First-principles data

Within r²SCAN, SiC3 (C2/m, No. 12) is found to have a cell volume per atom of 16.6 Å³ per atom. KFe2SbO6 (R-3) (temperature: 300) was studied in Boltzmann equation in r2SCAN+U, where its mean relative phonon linewidth at room temperature (r2SCAN+U) equals 2.2 % and its relative contribution of phonon coherences to the lattice thermal conductivity at room temperature (BTE, r2SCAN+U) equals 4.20 %. Within r²SCAN, NbTiLa2O3N3(10-14) surface (R3, No. 146) is found to have a γ_surf of 1.44 J/m2. Within r²SCAN, the (110) surface of Zn3Be2S5 (Cm) is found to have a γ_surf of 0.66 J/m2.